| Crystal | Theory | Closest atomic contact across the interface [Å] |
|---|---|---|
| film of rhombohedral MgCN2(01-12) on cubic In2O3(100) | r2SCAN+rVV10 | 1.87 |